First-principles data

Calculations on the Mg–Mg complex (Mg_Si–Mg_Si) in 4H-SiC (4H polytype, charge 0, spin 2, on the hexagonal site of Si and the quasi-cubic site of Si, about C1 symmetry, nucleus: Si with 4 C at 1.82 to 1.89 Å, 1.82 Å from the atom with the most spin) with HSE (remark: a state with opposed spins is lower; the ground state is unsure; the isotropic part lacks core polarization) yield a ²⁹Si a_iso of 9.31 MHz and a ²⁹Si dipolar hyperfine coupling T (A∥ = a_iso + 2T) of -0.52 MHz.